We ran LAK with a full core hole on r2SCAN geometries on an O atom (neighbours Zn at 1.84 Å (which has 3 O), Ga at 1.89 Å (5 O), Zn at 1.92 Å (4 O)) in amorphous InGaZnO4 (cooled at 270 K/ps) (defect-free, quenched sample 2, 1 eV broadening, energy scale calibrated to ZnO's measured peak) (remark: such values missed their lab check; a learned potential made the glass) and found that its O K-edge absorption threshold (taken at a cross-section of 0.25 Mb) is 531.54 eV, its absorption-weighted mean photon energy ⟨E⟩ at the O K edge from 528 to 548 eV is 539.15 eV, its energy position of peak 1 of 4 in the O K-edge X-ray absorption near-edge structure is 534.1 eV, its absorption peak position E_peak at the O K edge (peak 2 of 4) is 539.3 eV, its O K-edge photoabsorption peak location (no. 3 of 4) is 543.1 eV and its X-ray absorption peak energy E_p (O K edge, 4th of 4 peaks) is 545.1 eV.
When an O atom (neighbours Zn at 1.90 Å (which has 4 O), In at 2.03 Å (6 O), In at 2.05 Å (6 O)) in a-InGaZnO (In:Ga:Zn = 3:1:2) (no defects, quench no. 4, restructured to lower energy, spectral broadening 1 eV, energy calibration based on the experimental peak position of ZnO) is calculated with r2SCAN with a full core hole (remark: such values missed their lab check; a learned potential made the glass), the O K-edge absorption threshold (taken at a cross-section of 0.25 Mb) is 531.58 eV, the absorption-weighted mean photon energy ⟨E⟩ at the O K edge from 528 to 548 eV is 538.30 eV, the energy position of peak 1 of 2 in the O K-edge X-ray absorption near-edge structure is 533.2 eV and the absorption peak position E_peak at the O K edge (peak 2 of 2) is 539.1 eV.
We ran r2SCAN with a full core hole on an O atom (neighbours Zn at 1.98 Å (which has 4 O), Zn at 2.00 Å (4 O), In at 2.14 Å (6 O), Zn at 2.16 Å (4 O)) in amorphous indium zinc oxide with an atomic In:Zn ratio of 1:1 (sample 3, generated by quenching, no defect introduced, smeared by 1 eV, energy axis anchored to the peak position measured for ZnO) (remark: such values missed their lab check; a learned potential made the glass) and found that its O K-edge absorption threshold (taken at a cross-section of 0.25 Mb) is 531.74 eV, its absorption-weighted mean photon energy ⟨E⟩ at the O K edge from 528 to 548 eV is 538.36 eV, its energy position of peak 1 of 3 in the O K-edge X-ray absorption near-edge structure is 533.6 eV, its absorption peak position E_peak at the O K edge (peak 2 of 3) is 535.7 eV and its O K-edge photoabsorption peak location (no. 3 of 3) is 539.4 eV.
When an O atom (neighbours Ga at 1.87 Å (which has 4 O), In at 2.15 Å (6 O), In at 2.19 Å (6 O); 3.26 Å from the defect) at an O vacancy (charge +2; the missing O was bonded to 1 In and 2 Ga; nearest metals Ga at 1.8 Å, In at 2.3 Å, Ga at 2.7 Å, Ga at 2.8 Å and In at 3.2 Å) in amorphous indium gallium oxide with an atomic In:Ga ratio of 1:1 (1 eV line broadening, absolute energy scale set by the measured peak of ZnO) is calculated with LAK with a full core hole on r2SCAN geometries (remark: such values missed their lab check; a learned potential made the glass; includes a lasting rearrangement of the glass), the O K-edge absorption threshold (taken at a cross-section of 0.25 Mb) is 531.34 eV, the absorption-weighted mean photon energy ⟨E⟩ at the O K edge from 528 to 548 eV is 538.60 eV, the energy position of peak 1 of 3 in the O K-edge X-ray absorption near-edge structure is 533.4 eV, the absorption peak position E_peak at the O K edge (peak 2 of 3) is 538.2 eV and the O K-edge photoabsorption peak location (no. 3 of 3) is 547.5 eV.
We ran r2SCAN with half a core hole on an O atom (neighbours In at 2.10 Å (which has 6 O), In at 2.17 Å (7 O), In at 2.26 Å (6 O), In at 2.58 Å (6 O)) in amorphous In-Ga-Zn oxide (In:Ga:Zn = 10:1:1) (defect-free, quenched sample 2, 1 eV broadening, energy scale calibrated to ZnO's measured peak) (remark: such values missed their lab check; a learned potential made the glass) and found that its O K-edge absorption threshold (taken at a cross-section of 0.25 Mb) is 531.16 eV, its absorption-weighted mean photon energy ⟨E⟩ at the O K edge from 528 to 548 eV is 537.99 eV, its energy position of peak 1 of 2 in the O K-edge X-ray absorption near-edge structure is 533.2 eV and its absorption peak position E_peak at the O K edge (peak 2 of 2) is 538.0 eV.
We ran r2SCAN with half a core hole on an O atom (neighbours Ga at 1.83 Å (which has 4 O), Zn at 1.94 Å (4 O), In at 2.10 Å (5 O); 3.05 Å from the defect) at an O vacancy (charge +2; the missing O was bonded to 1 In, 2 Ga and 1 Zn; nearest metals Ga at 2.1 Å, Ga at 2.2 Å, In at 2.7 Å, Ga at 3.0 Å and Zn at 3.1 Å) in amorphous In-Ga-Zn oxide (In:Ga:Zn = 2:1:1) (1 eV broadening, energy scale calibrated to ZnO's measured peak) (remark: such values missed their lab check; a learned potential made the glass; includes a lasting rearrangement of the glass) and found that its O K-edge absorption threshold (taken at a cross-section of 0.25 Mb) is 531.73 eV, its absorption-weighted mean photon energy ⟨E⟩ at the O K edge from 528 to 548 eV is 538.79 eV, its energy position of peak 1 of 4 in the O K-edge X-ray absorption near-edge structure is 534.0 eV, its absorption peak position E_peak at the O K edge (peak 2 of 4) is 535.8 eV, its O K-edge photoabsorption peak location (no. 3 of 4) is 538.8 eV and its X-ray absorption peak energy E_p (O K edge, 4th of 4 peaks) is 545.5 eV.
When an O atom (neighbours Ga at 1.82 Å (which has 5 O), In at 2.06 Å (7 O), In at 2.10 Å (6 O)) in amorphous indium gallium oxide with an atomic In:Ga ratio of 3:1 (sample 2, generated by quenching, no defect introduced, smeared by 1 eV, energy axis anchored to the peak position measured for ZnO) is calculated with LAK with a full core hole on r2SCAN geometries (remark: such values missed their lab check; a learned potential made the glass), the O K-edge absorption threshold (taken at a cross-section of 0.25 Mb) is 531.55 eV, the absorption-weighted mean photon energy ⟨E⟩ at the O K edge from 528 to 548 eV is 539.30 eV, the energy position of peak 1 of 2 in the O K-edge X-ray absorption near-edge structure is 532.7 eV and the absorption peak position E_peak at the O K edge (peak 2 of 2) is 538.9 eV.
We ran r2SCAN with half a core hole on an O atom (neighbours In at 2.07 Å (which has 6 O), Zn at 2.15 Å (5 O), In at 2.23 Å (6 O), In at 2.34 Å (6 O)) in a-InGaZnO (In:Ga:Zn = 5:1:3) (sample 2, generated by quenching, no defect introduced, smeared by 1 eV, energy axis anchored to the peak position measured for ZnO) (remark: such values missed their lab check; a learned potential made the glass) and found that its O K-edge absorption threshold (taken at a cross-section of 0.25 Mb) is 531.08 eV, its absorption-weighted mean photon energy ⟨E⟩ at the O K edge from 528 to 548 eV is 538.04 eV, its energy position of peak 1 of 3 in the O K-edge X-ray absorption near-edge structure is 532.7 eV, its absorption peak position E_peak at the O K edge (peak 2 of 3) is 536.4 eV and its O K-edge photoabsorption peak location (no. 3 of 3) is 538.6 eV.
When an O atom (neighbours Ga at 1.84 Å (which has 4 O), Ga at 1.89 Å (6 O), Ga at 1.90 Å (5 O)) in Ga2O3 with an amorphous structure (sample 4, generated by quenching, no defect introduced, smeared by 1 eV, energy axis anchored to the peak position measured for ZnO) is calculated with r2SCAN with a full core hole (remark: such values missed their lab check; a learned potential made the glass), the O K-edge absorption threshold (taken at a cross-section of 0.25 Mb) is 532.97 eV, the absorption-weighted mean photon energy ⟨E⟩ at the O K edge from 528 to 548 eV is 539.23 eV, the energy position of peak 1 of 4 in the O K-edge X-ray absorption near-edge structure is 535.5 eV, the absorption peak position E_peak at the O K edge (peak 2 of 4) is 537.8 eV, the O K-edge photoabsorption peak location (no. 3 of 4) is 539.7 eV and the X-ray absorption peak energy E_p (O K edge, 4th of 4 peaks) is 543.3 eV.
We ran r2SCAN with half a core hole on an O atom (neighbours In at 2.07 Å (which has 4 O), In at 2.13 Å (4 O), In at 2.26 Å (5 O), In at 2.29 Å (5 O); 3.95 Å from the defect) at an O vacancy (charge +2; the missing O was bonded to 4 In; nearest metals In at 2.2 Å, In at 2.3 Å, In at 2.3 Å, In at 2.7 Å and In at 3.6 Å) in In2O3 with an amorphous structure (1 eV line broadening, absolute energy scale set by the measured peak of ZnO) (remark: such values missed their lab check; a learned potential made the glass; includes a lasting rearrangement of the glass) and found that its O K-edge absorption threshold (taken at a cross-section of 0.25 Mb) is 531.55 eV, its absorption-weighted mean photon energy ⟨E⟩ at the O K edge from 528 to 548 eV is 538.14 eV, its energy position of peak 1 of 2 in the O K-edge X-ray absorption near-edge structure is 533.5 eV and its absorption peak position E_peak at the O K edge (peak 2 of 2) is 538.2 eV.
When an O atom (neighbours Zn at 1.90 Å (which has 4 O), In at 2.04 Å (6 O), Zn at 2.12 Å (4 O), In at 2.24 Å (6 O)) in a-InGaZnO (In:Ga:Zn = 5:1:6) (sample 4, generated by quenching, no defect introduced, smeared by 1 eV, energy axis anchored to the peak position measured for ZnO) is calculated with r2SCAN with half a core hole (remark: such values missed their lab check; a learned potential made the glass), the O K-edge absorption threshold (taken at a cross-section of 0.25 Mb) is 531.68 eV, the absorption-weighted mean photon energy ⟨E⟩ at the O K edge from 528 to 548 eV is 538.74 eV, the energy position of peak 1 of 2 in the O K-edge X-ray absorption near-edge structure is 534.0 eV and the absorption peak position E_peak at the O K edge (peak 2 of 2) is 538.4 eV.
We ran r2SCAN with half a core hole on an O atom (neighbours Ga at 1.85 Å (which has 4 O), Ga at 1.85 Å (4 O), Ga at 2.04 Å (6 O); 2.68 Å from the defect) at an O vacancy (charge +2; the missing O was bonded to 2 In and 1 Ga; nearest metals In at 2.4 Å, Ga at 2.6 Å, Ga at 2.8 Å, In at 3.0 Å and Ga at 3.2 Å) in a-InGaZnO (In:Ga:Zn = 1:2:1) (1 eV line broadening, absolute energy scale set by the measured peak of ZnO) (remark: such values missed their lab check; a learned potential made the glass) and found that its O K-edge absorption threshold (taken at a cross-section of 0.25 Mb) is 532.57 eV, its absorption-weighted mean photon energy ⟨E⟩ at the O K edge from 528 to 548 eV is 539.18 eV, its energy position of peak 1 of 2 in the O K-edge X-ray absorption near-edge structure is 535.8 eV and its absorption peak position E_peak at the O K edge (peak 2 of 2) is 543.0 eV.